## carborundum (P63mc, #186), γ-line for a rigid shift of 1/3[-1100] on the (0001) plane, 4H polytype, in the glide set, under 2% tensile biaxial strain in the plane
r2SCAN meta-GGA results
remark: not checked against measurements
γ_usf with in-plane atomic positions held fixed and relaxation along the plane normal: 2782 mJ/m²
fractional slip displacement at the energy maximum, relaxed only along the plane normal: 0.5
τ_max (relaxed only along the normal): 48.88 GPa
GSFE at full slip (normal relaxation only): 16.5 mJ/m²

## copper (Fm-3m, #225), γ-line for a rigid shift of 1/2[1-10] on the (111) plane
LDA on r2SCAN geometries results
remark: not checked against measurements
unstable stacking fault energy γ_usf with in-plane relaxation also allowed: 202 mJ/m²

## aluminium antimonide (F-43m, #216), γ-line for a rigid shift of 1/2[1-10] on the (111) plane, in the shuffle set, with 10×10²⁰ free electrons per cm³
HSE06 on r2SCAN geometries results
remark: not checked against measurements
γ_usf with in-plane atomic positions held fixed and relaxation along the plane normal: 717 mJ/m²

## ZnS (F-43m), slip by 1/2[1-10] on (111), in the shuffle set, under 2% tensile biaxial strain in the plane
LDA on r2SCAN geometries results
remark: not checked against measurements
γ_usf with in-plane atomic positions held fixed and relaxation along the plane normal: 1031 mJ/m²